Computed values

Ru₅VNb₄ in P4/mmm by PBEsol → density of states N(E) averaged over approximately E_F ± 0.2 eV 1.102 states/eV per atom
Ni₂CuSe₄ in C2/m, in the unit cell of CuFe₂Se₄ by PBEsol → density of states N(E) averaged over approximately E_F ± 0.2 eV 0.621 states/eV per atom
CoLaGe in P4/nmm, (001) in-plane biaxial strain of -0.75% by rVV10 → density of states N(E) averaged over approximately E_F ± 0.2 eV 0.623 states/eV per atom, spin polarization near the Fermi level 23.05 %, largest atomic spin magnetic moment 0.523 Bohr magnetons, magnetocrystalline anisotropy energy (positive for an easy axis) -0.029 meV/atom, magnetocrystalline anisotropy constant K (K > 0 for an easy axis) -0.219 MJ/m³, orbital magnetic moment μ_L of the most magnetic species 0.024 Bohr magnetons
Ru₂LaSrGe₂ in P4mm, +6.75% [100]/[001] shear strain by r²SCAN+SOC → density of states N(E) averaged over approximately E_F ± 0.2 eV 0.680 states/eV per atom
MoRu in R-3m by N12 → density of states N(E) averaged over approximately E_F ± 0.2 eV 1.052 states/eV per atom, average electron speed at the Fermi level 5.383 10⁵ m/s
Ni₃Nb in P6₃/mmc by r2SCAN → density of states N(E) averaged over approximately E_F ± 0.2 eV 0.528 states/eV per atom, energy per atom referenced to the I4/mmm structure 9.70 meV/atom
GaCu₂Sc₂ in P4/mbm by MS0 (remark: doubtful) → density of states N(E) averaged over approximately E_F ± 0.2 eV 0.666 states/eV per atom
zinc diphosphide (ZnP₂) in R3m, +1% equibiaxial strain in (112̄0), other strain components zero by r2SCAN → density of states N(E) averaged over approximately E_F ± 0.2 eV 0.312 states/eV per atom, average electron speed at the Fermi level 9.585 10⁵ m/s, strain energy E_s 1.751 meV/atom, avg. in-plane stress (+ = tension) 1.851 GPa
BiNiNO in P4/nmm, pressurized to 3 GPa by r²SCAN+rVV10 → density of states N(E) averaged over approximately E_F ± 0.2 eV 0.209 states/eV per atom
VHf₂S₂Se₄ in P3̄m1, uniaxial [0001] strain of +0.8% by r²SCAN+rVV10 → density of states N(E) averaged over approximately E_F ± 0.2 eV 0.235 states/eV per atom, spin polarization near the Fermi level 77.58 %, largest atomic spin magnetic moment 1.418 Bohr magnetons, strain energy E_s 0.126 meV/atom, σ (uniaxial, tension positive) 0.253 GPa
Al₂Co₂RhIrTi₂ in P4̄m2 by PBEsol+SOC → density of states N(E) averaged over approximately E_F ± 0.2 eV 0.501 states/eV per atom, largest atomic spin magnetic moment 0.892 Bohr magnetons, maximum absolute site-resolved orbital moment m_orb 0.020 Bohr magnetons
TaMoTiC₃ in P3m1, pressurized to 8 GPa by LDA → density of states N(E) averaged over approximately E_F ± 0.2 eV 0.392 states/eV per atom
Cu₂Ag₃Ir₂ in C2/m, in the unit cell of Co₂Ag₃Cu₂ by PBEsol → density of states N(E) averaged over approximately E_F ± 0.2 eV 0.883 states/eV per atom
Hf₂WVC₄ in R3̄m by PBEsol → density of states N(E) averaged over approximately E_F ± 0.2 eV 0.361 states/eV per atom
RuNiW in Cmmm by SG4 → density of states N(E) averaged over approximately E_F ± 0.2 eV 1.060 states/eV per atom
BiTi₂Ta₂Sb in I4mm by r2SCAN → density of states N(E) averaged over approximately E_F ± 0.2 eV 0.559 states/eV per atom
Pt₂La₃N₃P₂ in I4/mmm by PBEsol → density of states N(E) averaged over approximately E_F ± 0.2 eV 0.331 states/eV per atom
SnTi₃ in Cmcm, pressurized to 12 GPa by optB86b-vdW → density of states N(E) averaged over approximately E_F ± 0.2 eV 0.862 states/eV per atom
La4PSe3 in I4/mmm, +0.75% biaxial strain in the (001) plane by r2SCAN → density of states N(E) averaged over approximately E_F ± 0.2 eV 0.498 states/eV per atom, strain energy E_s 1.950 meV/atom, avg. in-plane stress (+ = tension) 1.404 GPa
NiTiSi₂ in Pmmm, in the unit cell of TiPtSi₂ by WC → density of states N(E) averaged over approximately E_F ± 0.2 eV 0.546 states/eV per atom, average electron speed at the Fermi level 4.004 10⁵ m/s, largest atomic spin magnetic moment 0.000 Bohr magnetons
TiTaNbN3 in P3m1, at 9 GPa by r2SCAN → density of states N(E) averaged over approximately E_F ± 0.2 eV 0.413 states/eV per atom
Sn₂MgP₂ in R3̄m by r²SCAN+D3(BJ) → density of states N(E) averaged over approximately E_F ± 0.2 eV 0.252 states/eV per atom
Ru₃WTi₂Si₃ in Amm2, in the unit cell of Zr₂WRu₃Si₃ by r2SCAN → density of states N(E) averaged over approximately E_F ± 0.2 eV 0.669 states/eV per atom
Fe3Ni7 in C2/m by r2SCAN → density of states N(E) averaged over approximately E_F ± 0.2 eV 0.643 states/eV per atom, spin polarization near the Fermi level -56.01 %, largest atomic spin magnetic moment 3.188 Bohr magnetons
CoRuVSi₃ in Pmm2 by PBEsol → density of states N(E) averaged over approximately E_F ± 0.2 eV 0.538 states/eV per atom
bismuth monotelluride (BiTe) in Fm3̄m by PBEsol → density of states N(E) averaged over approximately E_F ± 0.2 eV 0.760 states/eV per atom, C11 121.4 GPa, C12 21.72 GPa, C44 -1.18 GPa
Ga₂Co₂RhIrHf₂ in P4̄m2 by PBEsol → density of states N(E) averaged over approximately E_F ± 0.2 eV 0.448 states/eV per atom, spin polarization near the Fermi level 34.83 %, largest atomic spin magnetic moment 0.838 Bohr magnetons
Mg₃IrTa₄ in Pmmm by HSE06 → density of states N(E) averaged over approximately E_F ± 0.2 eV 0.585 states/eV per atom
Ca2Ir4InGe3 in P-4m2 by OFR2 → density of states N(E) averaged over approximately E_F ± 0.2 eV 0.431 states/eV per atom
ScBa₃O in Pm3̄m by WC → density of states N(E) averaged over approximately E_F ± 0.2 eV 1.569 states/eV per atom, G_H 14.27 GPa, Hill-averaged Young's modulus 37.69 GPa, C11 46.13 GPa, C12 29.54 GPa, C44 20.52 GPa
bcc uranium by PBEsol → density of states N(E) averaged over approximately E_F ± 0.2 eV 3.366 states/eV per atom, average electron speed at the Fermi level 3.384 10⁵ m/s
Pt₅Os₄ in I4/mmm by r²SCAN+rVV10 → density of states N(E) averaged over approximately E_F ± 0.2 eV 0.901 states/eV per atom